| crystal | symmetry | case | theory | remark | electron affinity [eV] |
|---|---|---|---|---|---|
| In8TeS2Se5 | - | neutral Se-on-S antisite (site 2 of 2) in a sheet, 32-atom cell | DFT (r2SCAN) | doubtful | 4.1 |
| (1 0 0) AgCs<sub>3</sub>F<sub>4</sub> surface | Immm, no. 71 | 6.0 Å film | HISS | - | 1.4 |
| (1 0 0) GaIn<sub>2</sub>PSb<sub>2</sub> surface | I-4m2, no. 119 | 6.6 Å film | DFT (r2SCAN) | - | 4.5 |
| (11-20) InScS<sub>2</sub> surface | R-3m, no. 166 | 5.5 Å film | hybrid DFT (HSE06) | - | 3.3 |